Simulation summary

HSE06-D3(BJ)//r2SCAN+rVV10 predicts that the etch step (*Ge)2GeF2 + H2O(g) → (*Ge)GeF2(OH) + *GeH (H2O breaking the Ge-Ge back bond; once the site has reacted with 1 HF) on dimerized Ge(100)-(2×1) with one terminal Ge-H bond per dimer atom (simulation box with 1.28 nm² in-plane area) (remark: not checked against measurements) has an adsorption energy before reaction (negative if bound) of -0.32 eV and a reaction energy (from the separated reactants to the product) of 0.32 eV.

RPBE//r2SCAN+rVV10 gives the reaction (O)2AlMe* + H2O → (O)2Al(OH)* + CH4 (co-reactant's ligand exchange; following O-H* + AlMe3 → O-AlMe2* + CH4 and then O-H* + O-AlMe2* → (O)2AlMe* + CH4; the grafted Al is bonded to one Al, two O and one OH of the surface) on hydroxyl-terminated α-Al2O3(0001), 15.3 bridging OH per nm² (slab model with a 1.37 nm² lateral cell) (remark: not checked against measurements) an adsorption energy before reaction (negative if bound) of -0.28 eV, a reaction energy (from the separated reactants to the separated products) of -0.73 eV, a reaction energy (from the separated reactants to the separated products, at the best site found) of -1.32 eV, a reaction energy (from the separated reactants to the adsorbed products, before desorption) of -0.63 eV and a desorption energy of the gaseous product of -0.10 eV.